Crystal & Case & Method & Remark & N Bader charge (ground state) [e] & net Bader charge of the core-ionized nitrogen atom, core-hole charge included [e] & Adsorbate Bader electron gain in the core-hole state (overstates charge transfer) \\
\hline
pristine copper (111) substrate & N atom (in NH2; bonded to 2 H, and to 2 Cu of the surface) of the adsorbed product of the step NH3 → NH2* + H* (NH3 dissociates at a bond to H), surface coverage 1.14 nm⁻² & r2SCAN on r2SCAN+rVV10 geometries & the product may have lower forms & -1.25 & -1.23 & 0.55 \\